At the HSE06-D3(BJ)//r2SCAN+rVV10 level, the vacancy left by removing a top Al atom (originally bonded to 5 F) and 3 F on α-AlF3(01-12) at the pentacoordinated surface site (1.92 nm² cell) (remark: not checked against measurements) shows a change in energy once the other metal atoms can change sites of -0.31 eV.